Calculated properties

Calculations on MnFe3N4 (P-43m) with PBEsol+DMFT yield a calculated band-gap energy of 0.00 eV.

Calculations on ZrV2C2 (Immm, orthorhombic) (on the lattice of ZrNb2C2) with SCAN+rVV10 yield a density of states N(E) averaged over approximately EF ± 0.2 eV of 0.442 states/eV per atom.